First-principles data

compound & symmetry & case & method & remark & result \\
\hline
Ni$_{8}$SiSe$_{15}$ & Cm & - & r2SCAN & - & max. atomic moment 1.20 μB; μ_0M_s 0.00 T \\
CsZr4In2Ga2 & Cmmm & - & r2SCAN & - & total magnetic moment per atom 0.00 μ_B/atom \\
Cu2MgSnTe4 & I-42m & (001) surface & r²SCAN+rVV10 & - & E$_{vac}$ − E$_{VBM}$ 4.94 eV \\
La$_{3}$Mo$_{2}$N$_{6}$ & I4/mmm & (001) slab & r2SCAN & - & electron work function 1.70 eV \\
SrGe$_{3}$SiO$_{9}$ & P3 & - & HSE06 & - & E$_{f}$ -2.21 eV atom⁻¹ \\
RuOsP4 & P2/m & start: r²SCAN & G₀W₀@r²SCAN & - & smallest direct quasiparticle gap from G0W0 on top of r2SCAN 1.47 eV; minimum direct gap minus fundamental gap from G0W0 on top of r2SCAN 0.40 eV \\
Cu5S3 & P63/mmc & (0001) surface & the study of adsorption in HSE06 (starting from r²SCAN's structures) & - & DFT-HSE06 adsorption energy of atomic hydrogen 0.24 eV \\
CuAu$_{8}$As & P$\bar{3}$1m & (0001) slab & RPBE & relaxed again to a volume 9% larger than its try's & energy of adsorption of COOH (GGA-RPBE) 0.12 eV; energy of adsorption of HCOO (GGA-RPBE) 0.15 eV; ΔE_COOH* − ΔE_HCOO* calculated with RPBE -0.04 eV \\